First-principles data

Calculations on Si dangling bond with two Si and one O back bonds near the Si(001)/HfSiO4 interface (0.6 Å into the Si from interface 2, the lower (001) face of Si against HfSiO4, total charge 0, reaction: Si• + H2S → Si-SH + H) with LC-ωPBE (remark: one path at one site in one model; the bonds that change differ from those named; the released atom ends up bonded, not free; not checked against measurements) yield an apparent activation energy relative to the separated neutral dangling bond and gas-phase H2S of 1.77 eV and a final-state energy relative to the isolated neutral dangling bond and gas-phase H2S of 0.55 eV.